Calculated properties

LuFe4As2 in P42/mnm, (100) surface / DFT-r2SCAN / workfunction 4.53 eV
(010) Th₄AuAs₃ surface in Cmcm / r2SCAN+rVV10 / workfunction 3.03 eV
(001) YCoSi₂ surface in Cmcm, without spin polarization / DFT-r2SCAN / workfunction 4.11 eV
Mn3B4 in Immm, (110) surface / DFT-r2SCAN / workfunction 4.75 eV
(111) Ni₆PtGa surface in P4/mmm / DFT-PBEsol / workfunction 4.83 eV
(130) LaCoGe₂ surface in Cmcm / DFT-r2SCAN / workfunction 4.10 eV
LiVTe2 in C2/m, (110) surface / DFT-r2SCAN / workfunction 5.09 eV
(010) MoCo surface in P2₁/m / DFT-PBEsol / workfunction 4.83 eV